Simulation summary

When ZnSeF [#5] ((001) biaxial strain, ε = +0.8%) is calculated with MACE-MPA-0+D3(BJ) (machine-learned potential), the frequency of the lowest Γ-point optical mode (negative values denote imaginary frequencies) is 77.52 cm^-1.
We ran DFT-PBEsol on SrCuGe3 [#107] and found that its average DOS within approximately ±0.2 eV of the Fermi level is 0.236 states/eV per atom.
When LaYCuZn [#216] is calculated with AM05, the volume per atom is 22.4 Å^3/atom.
When Ta5C2Ge2Sn [#160] is calculated with optB88-vdW, the average DOS within approximately ±0.2 eV of the Fermi level is 0.715 states/eV per atom.
When BaCoSiO6 [#149] (fixed BaIrSiO6 cell) is calculated with DFT-r2SCAN, the average distance from each atom to its closest neighbor is 1.911 angstrom and the average nearest-neighbor distance at the 6-coordinate Co site is 1.862 angstrom.
We ran DFT-r2SCAN on Gd2BiO2 [I4/mmm] (-0.5% uniaxial strain along [001]) and found that its volume per atom is 20.8 Å^3/atom.
We ran DFT-PBEsol on Be3MgSeTe3 [#160] (remark: without LO-TO splitting) and found that its maximum zone-center phonon frequency (no LO-TO splitting) is 536 cm^-1.
When NbW3 [#71] is calculated with DFT-HSE06, the calculated band gap is 0.00 eV.
We ran PET-OMat-S (machine-learned potential) on HfZrGeP [#160] and found that its elastic stiffness c44 is 81.94 GPa, its Poisson's ratio νH in the Hill approximation is 0.333, its polycrystalline longitudinal sound velocity is 4.719 km s⁻¹, its shear sound speed (polycrystalline) is 2.364 km s⁻¹ and its Debye characteristic temperature from elastic data is 293.7 K.
When Ti4N5 [I4/m] is calculated with r²SCAN+SOC, the E_f is -1.73 eV/atom.
We ran DFT-r2SCAN on BeAg2SnTe4 [I-4] and found that its E_f is -0.24 eV/atom.
When NbMo2 [Cmmm] (on the lattice of WMo2) is calculated with DFT-HSE06, the average DOS within approximately ±0.2 eV of the Fermi level is 0.418 states/eV per atom.
We ran MACE-MPA-0 (machine-learned potential) on LaLuS3 [#62] and found that its E_f is -2.16 eV/atom.
When Ba3SSe2 [#71] is calculated with DFT-PBEsol, the directionally averaged hole effective mass (harmonic mean) is 0.491 m₀, the Hill shear modulus is 23.76 GPa, the Young's modulus (Voigt–Reuss–Hill average) is 60.01 GPa, the Poisson's ratio νH in the Hill approximation is 0.263 and the polycrystalline longitudinal sound velocity is 3.881 km s⁻¹.
When ordered In0.2Ga0.6Al0.2N [#160] is calculated with GFN1-xTB (tight binding), the volume per atom is 13.6 Å^3/atom.
We ran PBEsol0 on ordered Ga0.25Al0.75As0.25Sb0.75 [#160] (-3% axial strain in the [1-100] direction) and found that its calculated Eg^dir is 1.385 eV.
When Ca2In2S5 [#164] is calculated with rVV10, the volume per atom is 25.6 Å^3/atom.
We ran BEEF-vdW on La2MoWN6 [Pm] (remark: doubtful: this method may have relaxed the cell to another structure than the given one) and found that its directionally averaged hole effective mass (harmonic mean) is 0.936 m₀.
We ran DFT-PBEsol on HfCuSi2 [#129] ((001)-plane biaxial strain: +2.4%, cell clamped out of plane) (remark: without LO-TO splitting) and found that its maximum zone-center phonon frequency (no LO-TO splitting) is 335 cm^-1.
We ran DFT-r2SCAN on CuAl3As2Se2 [P-4m2] and found that its static relative permittivity is 9.6.
When ordered Sr0.5Ca0.5S [#166] ((10-10) biaxial strain, ε = +1%) is calculated with DFT-r2SCAN, the calculated Eg^dir is 3.482 eV.
When Zr2Fe2Al [Immm] (+3% uniaxial strain along [100], other dimensions held) is calculated with SevenNet-l3i5 (machine-learned potential), the frequency of the lowest Γ-point optical mode (negative values denote imaginary frequencies) is 128.9 cm^-1.
When ordered Si0.1Ge0.9 [#119] (+1.6% axial strain in the [110] direction) is calculated with Tersoff (force field), the frequency of the lowest Γ-point optical mode (negative values denote imaginary frequencies) is 80.01 cm^-1.
We ran PET-OMat-S (machine-learned potential) on Nb3VMo4 [#123] and found that its E_f is -0.08 eV/atom.